With RPBE+D4, we obtain for Rh(111) under a methylated silica monolayer that faces it with 2 metal-bound oxygens and 2 hydroxyl groups per Si8O12 cell (model of a low-dielectric-constant material) (remark: not checked against measurements; an idealized interface; its dispersion energy is unsure) an energy gained as the hydroxylated monolayer bonds to the metal and releases H2 (positive if favorable) of 0.572 J/m².